{"formula": "RhNi3 intermetallic", "sg": "I4/mmm, tetragonal", "xc": "GGA-PBEsol", "remark": "without LO-TO splitting", "maximum zone-center phonon frequency (no LO-TO splitting) [cm⁻¹]": 274}
{"formula": "BaRuRhP2 (barium ruthenium rhodium phosphide)", "sg": "I-4m2, tetragonal", "xc": "PET-MAD-S 1.6 (machine-learned potential)", "remark": "without LO-TO splitting", "maximum zone-center phonon frequency (no LO-TO splitting) [cm⁻¹]": 373}